First-principles data

Crystal  Case  Functional  Remark  In 1s XPS binding energy shift (initial-state approximation) referenced to the mean of all In sites in the defect-free film [eV]  In 1s binding energy shift without final-state effects, relative to the same atom in the absence of the defect [eV]
glassy InGaZnO4  In atom (bonded to 5 O; 3.92 Å from the defect) at interstitial H (charge -1; as a hydroxyl; nearest metals Ga at 2.5 Å, Ga at 2.7 Å, In at 2.7 Å, Zn at 2.7 Å and Ga at 2.8 Å)  r2SCAN  not checked against measurements; a learned potential made the glass; it may ionize in a larger cell; metals trap two of the electrons, and in HSE06 such forms are almost never as stable as charge +1; includes a lasting rearrangement of the glass; without the cell's charged background, about 0.2 eV higher per unit of positive charge; with the core hole its sign may differ  0.19  0.04